Computed values

r2SCAN gives Hf3Zr3N6SO2 (space group Cm) (remark: doubtful) a m_e* of 1.50 m0. PBE predicts that Ba3SrO2I4 (space group Cm) has a m_e* of 0.59 m0. SCAN gives La3AgSiS7 (space group P63) a m_e* of 0.99 m0. PBE+D3(BJ) predicts that cesium hexachloroplumbate(IV) (space group I4/mmm) has a m_e* of 0.47 m0.